First-principles data

PBEsol on rescaled r2SCAN geometries predicts that the V_Ni–P complex in nickel monoaluminide in Pm-3m (P adjacent to 8 Al and 6 Ni) (remark: not checked against measurements) has a ZPE-uncorrected E_bind(P_i–vacancy) with attraction taken as positive of 3.03 eV and a P–vacancy binding energy (relative to interstitial P, positive for attraction, with r2SCAN ZPE correction) of 3.06 eV.